the reaction AlH(CH3)* → Al(CH3)* + H* on Al-terminated NiAl(100) by harmonic transition-state theory on rev-vdW-DF2 (remark: this method missed its lab check on barriers) => log10 of the forward rate coefficient in s⁻¹ at 200 °C 9.7, log10 of the forward rate coefficient in s⁻¹ at 300 °C 10.3, log10 of the forward rate coefficient in s⁻¹ at 400 °C 10.8, lg(k$_{rev}$/s⁻¹) at 300 °C, site-normalised, unit coverages 7.6
Hf(NH$_3$)F$_4$(ads) → Hf(NH$_3$)F$_3$(ads) + F(ads) on HfN(100) with mixed Hf/N termination by harmonic transition-state theory on optB88-vdW//rev-vdW-DF2 (remark: the same calculation in rev-vdW-DF2 missed its lab check on barriers) => log10 of the forward rate coefficient in s⁻¹ at 200 °C -1.1, log10 of the forward rate coefficient in s⁻¹ at 300 °C 1.0, log10 of the forward rate coefficient in s⁻¹ at 400 °C 2.6, lg(k$_{rev}$/s⁻¹) at 300 °C, site-normalised, unit coverages 6.2
the reaction Ni(CH2CHCH2)(Cp)* → Ni(cyclo[CCHCHCHCH])(CH2CHCH2)* + H* on Ni-terminated δ-Ni2Si(100) (axes b < a < c) precovered with 3.8 Cl per nm², 1.05 nm² cell by harmonic transition-state theory on RPBE//rev-vdW-DF2 (remark: the layer rearranges into a higher form than its reference, and a lower one may exist; may be too fast, as any rise to the separated fragments isn't counted; the reactant is unbound in this method, so this means little) => log10 of the forward rate coefficient in s⁻¹ at 200 °C -0.5, log10 of the forward rate coefficient in s⁻¹ at 300 °C 2.0, log10 of the forward rate coefficient in s⁻¹ at 400 °C 3.7
RhCl(PF3)2(a) → Rh(PF3)2(a) + Cl(a) on the Rh(211) surface with a preadsorbed chlorine density of 5.6 atoms/nm², in-plane cell area 1.78 nm² by harmonic transition-state theory on rev-vdW-DF2 (remark: this method missed its lab check on clean surfaces' barriers; a bond is so stretched that an adsorbate may be little more than its pieces; an adsorbed state may be short-lived; it may split as it lands; the saddle has no imaginary mode on a rigid slab; may be too fast, as any rise to the separated fragments isn't counted) => log10 of the forward rate coefficient in s⁻¹ at 200 °C 9.3, log10 of the forward rate coefficient in s⁻¹ at 300 °C 9.8, log10 of the forward rate coefficient in s⁻¹ at 400 °C 10.2
bond cleavage in Ti(CH$_3$)Cl$_3$* giving Ti(CH$_3$)Cl$_2$* + Cl* on Si-terminated C54-TiSi$_2$(111) after preadsorption of 17.6 H atoms nm⁻², lateral cell area: 1.36 nm² by harmonic transition-state theory on RPBE//rev-vdW-DF2 (remark: the surface itself rearranges; the layer rearranges into a higher form than its reference, and a lower one may exist; it may split as it lands; the layer has a lower arrangement that the search missed; the barrier may be far too high, as the path may not begin at the reactant's lowest pose; the saddle has no imaginary mode on a rigid slab; the search may have missed a lower arrangement of the layer; may include a further rebuilding of the surface; may be too fast, as any rise to the separated fragments isn't counted; the reactant is unbound in this method, so this means little) => log10 of the forward rate coefficient in s⁻¹ at 200 °C 12.3, log10 of the forward rate coefficient in s⁻¹ at 300 °C 12.7, log10 of the forward rate coefficient in s⁻¹ at 400 °C 12.9
the reaction H2* → 2 H* on Al-terminated γ-TiAl(110) precovered with 8.8 H per nm², 1.37 nm² cell by harmonic transition-state theory on rev-vdW-DF2 (remark: this method missed its lab check on clean surfaces' barriers) => log10 of the forward rate coefficient in s⁻¹ at 200 °C 1.9, log10 of the forward rate coefficient in s⁻¹ at 300 °C 3.2, log10 of the forward rate coefficient in s⁻¹ at 400 °C 4.2, lg(k$_{rev}$/s⁻¹) at 300 °C, site-normalised, unit coverages 3.6, log10(reaction probability per collision from the gas) at 300 °C, site blocking by the layer ignored -8.6
CH$_3$CH$_2$OH* → CH$_2$CH$_2$OH* + H* on Ir(111) precovered with 7.8 CO/nm², lateral cell area: 1.03 nm² by harmonic transition-state theory on rev-vdW-DF2 (remark: this method missed its lab check on clean surfaces' barriers; the layer rearranges into a higher form than its reference, and a lower one may exist; the barrier may be too high, as the path starts above the reactants' lowest state) => log10 of the forward rate coefficient in s⁻¹ at 200 °C 0.4, log10 of the forward rate coefficient in s⁻¹ at 300 °C 2.4, log10 of the forward rate coefficient in s⁻¹ at 400 °C 3.8, lg(k$_{rev}$/s⁻¹) at 300 °C, site-normalised, unit coverages 6.4
CH$_3$CH$_2$CH$_3$* → CH$_3$CH$_2$CH$_2$* + H*, Al/Cu-terminated θ-CuAl$_2$(101) by harmonic transition-state theory on RPBE//rev-vdW-DF2 (remark: the reactant is unbound in this method, so this means little) => log10 of the forward rate coefficient in s⁻¹ at 200 °C -6.5, log10 of the forward rate coefficient in s⁻¹ at 300 °C -3.4, log10 of the forward rate coefficient in s⁻¹ at 400 °C -1.2
reaction SiH$_3$N(CH$_3$)$_2$* → SiH$_2$N(CH$_3$)$_2$* + H* on Si-terminated tetragonal MoSi$_2$(112) precovered with 4.0 N(CH$_3$)$_2$ per nm², lateral cell area: 1.24 nm² by harmonic transition-state theory on RPBE//rev-vdW-DF2 (remark: the surface itself rearranges; may be too fast, as any rise to the separated fragments isn't counted; the reactant is unbound in this method, so this means little) => log10 of the forward rate coefficient in s⁻¹ at 200 °C -12.6, log10 of the forward rate coefficient in s⁻¹ at 300 °C -8.5, log10 of the forward rate coefficient in s⁻¹ at 400 °C -5.6
reaction Al(N(CH3)2)(Me-amd)* → Al(Me-amd)* + N(CH3)2* on Al-terminated Ni2Al3(10-11), Me-amd: N,N'-dimethylacetamidinate by harmonic transition-state theory on r²SCAN+rVV10//rev-vdW-DF2 (remark: the same calculation in rev-vdW-DF2 missed its lab check on barriers) => log10 of the forward rate coefficient in s⁻¹ at 200 °C 3.6, log10 of the forward rate coefficient in s⁻¹ at 300 °C 5.1, log10 of the forward rate coefficient in s⁻¹ at 400 °C 6.1, lg(k$_{rev}$/s⁻¹) at 300 °C, site-normalised, unit coverages 4.2
SiH$_2$Cl$_2$* dissociation to SiH$_2$Cl* + Cl* over Si-precovered, Si-terminated TaSi$_2$(10-12) (11.8 adatoms/nm²), lateral cell area: 1.53 nm² by harmonic transition-state theory on r²SCAN+rVV10//rev-vdW-DF2 (remark: the same calculation in rev-vdW-DF2 missed its lab check on clean surfaces' barriers) => log10 of the forward rate coefficient in s⁻¹ at 200 °C 4.8, log10 of the forward rate coefficient in s⁻¹ at 300 °C 6.1, log10 of the forward rate coefficient in s⁻¹ at 400 °C 7.0, lg(k$_{rev}$/s⁻¹) at 300 °C, site-normalised, unit coverages -4.4, log10 of the reaction probability per gas-surface collision at 300 °C -5.8
the reaction MoCl* → Mo* + Cl* on Si-terminated Mo3Si(110) precovered with 5.9 Si per nm², 1.35 nm² cell by harmonic transition-state theory on RPBE//rev-vdW-DF2 (remark: the surface itself rearranges) => log10 of the forward rate coefficient in s⁻¹ at 200 °C 6.7, log10 of the forward rate coefficient in s⁻¹ at 300 °C 7.8, log10 of the forward rate coefficient in s⁻¹ at 400 °C 8.6
the reaction Ni(CO)4* → Ni(CO)3* + CO* on Ni/Si-terminated NiSi(111) precovered with 4.3 I per nm², 1.16 nm² cell by harmonic transition-state theory on rev-vdW-DF2 (remark: this method missed its lab check on clean surfaces' barriers; may be too fast, as any rise to the separated fragments isn't counted) => log10 of the forward rate coefficient in s⁻¹ at 200 °C 4.2, log10 of the forward rate coefficient in s⁻¹ at 300 °C 5.1, log10 of the forward rate coefficient in s⁻¹ at 400 °C 5.6, log10(reaction probability per collision from the gas) at 300 °C, site blocking by the layer ignored -8.2
surface reaction BH$_3$(ads) + Cl(ads) → BH$_2$(ads) + HCl(ads) on Mo(321) bearing 7.2 preadsorbed Cl per nm², lateral cell area: 1.11 nm² by harmonic transition-state theory on rev-vdW-DF2 (remark: this method missed its lab check on clean surfaces' barriers; the layer rearranges into a higher form than its reference, and a lower one may exist) => lg(k$_f$/s⁻¹) at 200 °C, site-normalised, unit coverages -8.8, lg(k$_f$/s⁻¹) at 300 °C, site-normalised, unit coverages -4.8, lg(k$_f$/s⁻¹) at 400 °C, site-normalised, unit coverages -2.0, lg(k$_{rev}$/s⁻¹) at 300 °C, site-normalised, unit coverages 6.6
Al(CH$_3$)Cl$_2$(ads) → Al(CH$_3$)Cl(ads) + Cl(ads) on RuAl(110) with mixed Al/Ru termination by harmonic transition-state theory on rev-vdW-DF2 (remark: this method missed its lab check on barriers) => log10 of the forward rate coefficient in s⁻¹ at 200 °C 11.4, log10 of the forward rate coefficient in s⁻¹ at 300 °C 11.6, log10 of the forward rate coefficient in s⁻¹ at 400 °C 11.7, lg(k$_{rev}$/s⁻¹) at 300 °C, site-normalised, unit coverages 10.9, log10 of the reaction probability per gas-surface collision at 300 °C 0.0
cyclo[CH$_2$CH$_2$CHCHCH](ad) → HCp(ad) + H(ad) on Mo$_5$Si$_3$(110) (Si-terminated) by harmonic transition-state theory on r²SCAN+rVV10//rev-vdW-DF2 (remark: the same calculation in rev-vdW-DF2 missed its lab check on barriers) => log10 of the forward rate coefficient in s⁻¹ at 200 °C 8.4, log10 of the forward rate coefficient in s⁻¹ at 300 °C 9.1, log10 of the forward rate coefficient in s⁻¹ at 400 °C 9.7, lg(k$_{rev}$/s⁻¹) at 300 °C, site-normalised, unit coverages 5.0
reaction Ru(acac)2(CO)2* → Ru(acac)(CO)2* + acac* on Ru(10-15) precovered with 1.2 acac per nm², 1.69 nm² cell, acac: acetylacetonate by harmonic transition-state theory on optB88-vdW//rev-vdW-DF2 (remark: the same calculation in rev-vdW-DF2 missed its lab check on clean surfaces' barriers; DFT didn't follow the whole path; may be too fast, as any rise to the separated fragments isn't counted) => log10 of the forward rate coefficient in s⁻¹ at 200 °C 8.5, log10 of the forward rate coefficient in s⁻¹ at 300 °C 9.5, log10 of the forward rate coefficient in s⁻¹ at 400 °C 10.2, log10(reaction probability per collision from the gas) at 300 °C, site blocking by the layer ignored 0.0
reaction Ru(Me-amd)2(CO)2* + H* → Ru(Me-amd)(CO)2* + HMe-amd* on Ru/Si-terminated CsCl-type RuSi(110), HMe-amd: N,N'-dimethylacetamidine, Me-amd: N,N'-dimethylacetamidinate by harmonic transition-state theory on optB88-vdW//rev-vdW-DF2 (remark: the same calculation in rev-vdW-DF2 missed its lab check on barriers; the saddle is only one stage's, and another may be higher; the barrier may be far too high, as the path may not begin at the reactant's lowest pose; DFT didn't follow the whole path) => lg(k$_f$/s⁻¹) at 200 °C, site-normalised, unit coverages 8.1, lg(k$_f$/s⁻¹) at 300 °C, site-normalised, unit coverages 9.2, lg(k$_f$/s⁻¹) at 400 °C, site-normalised, unit coverages 9.9
reaction H2O* + O* → 2 OH* on Al/Cu-terminated η2-CuAl(001) (axes b < c < a) by harmonic transition-state theory on RPBE//rev-vdW-DF2 => lg(k$_f$/s⁻¹) at 200 °C, site-normalised, unit coverages 11.0, lg(k$_f$/s⁻¹) at 300 °C, site-normalised, unit coverages 11.2, lg(k$_f$/s⁻¹) at 400 °C, site-normalised, unit coverages 11.4, lg(k$_{rev}$/s⁻¹) at 300 °C, site-normalised, unit coverages 4.6
reaction Al(CH$_3$)$_2$Cl* → Al(CH$_3$)$_2$* + Cl* on Al-terminated Al$_3$Ti(110) precovered with 10.0 Cl per nm², lateral cell area: 1.4 nm² by harmonic transition-state theory on optB88-vdW//rev-vdW-DF2 (remark: the same calculation in rev-vdW-DF2 missed its lab check on clean surfaces' barriers; the surface itself rearranges; the layer rearranges into a lower form than its reference; an adsorbed state may be short-lived; counts from the reactant's rearranged layer; may include a further rebuilding of the surface; may be too fast, as any rise to the separated fragments isn't counted; the reactant is unbound in this method, so this means little) => log10 of the forward rate coefficient in s⁻¹ at 200 °C 11.9, log10 of the forward rate coefficient in s⁻¹ at 300 °C 12.0, log10 of the forward rate coefficient in s⁻¹ at 400 °C 12.1
Mo(NH$_3$)P(PF$_3$)$_3$* → Mo(NH$_3$)(PF$_3$)$_3$* + P* on the Mo/N-terminated β-Mo$_2$N(001) surface by harmonic transition-state theory on r²SCAN+rVV10//rev-vdW-DF2 (remark: the same calculation in rev-vdW-DF2 missed its lab check on barriers; the barrier may be too low, as DFT didn't follow the whole path) => log10 of the forward rate coefficient in s⁻¹ at 200 °C 9.7, log10 of the forward rate coefficient in s⁻¹ at 300 °C 10.1, log10 of the forward rate coefficient in s⁻¹ at 400 °C 10.4, lg(k$_{rev}$/s⁻¹) at 300 °C, site-normalised, unit coverages 4.7
reaction AlH(N(CH3)2)2* → AlH(N(CH3)2)* + N(CH3)2* on Al-terminated D023-ZrAl3(110) by harmonic transition-state theory on RPBE//rev-vdW-DF2 => log10 of the forward rate coefficient in s⁻¹ at 200 °C 5.9, log10 of the forward rate coefficient in s⁻¹ at 300 °C 7.3, log10 of the forward rate coefficient in s⁻¹ at 400 °C 8.3, lg(k$_{rev}$/s⁻¹) at 300 °C, site-normalised, unit coverages 5.5, log10 of the reaction probability per gas-surface collision at 300 °C 0.0
reaction NiO(tmeda)* → Ni(tmeda)* + O* on Ni(111), tmeda: tetramethylethylenediamine by harmonic transition-state theory on RPBE//rev-vdW-DF2 (remark: the saddle has no imaginary mode on a rigid slab) => log10 of the forward rate coefficient in s⁻¹ at 200 °C 12.6, log10 of the forward rate coefficient in s⁻¹ at 300 °C 12.7, log10 of the forward rate coefficient in s⁻¹ at 400 °C 12.7, lg(k$_{rev}$/s⁻¹) at 300 °C, site-normalised, unit coverages 11.4
reaction SiBr$_3$N(CH$_3$)$_2$* → SiBr$_2$N(CH$_3$)$_2$* + Br* on Si-terminated ZrSi$_2$(021) (axes c < a < b) by harmonic transition-state theory on rev-vdW-DF2 (remark: this method missed its lab check on barriers) => log10 of the forward rate coefficient in s⁻¹ at 200 °C 10.3, log10 of the forward rate coefficient in s⁻¹ at 300 °C 10.7, log10 of the forward rate coefficient in s⁻¹ at 400 °C 10.9, lg(k$_{rev}$/s⁻¹) at 300 °C, site-normalised, unit coverages -3.8, log10 of the reaction probability per gas-surface collision at 300 °C -1.2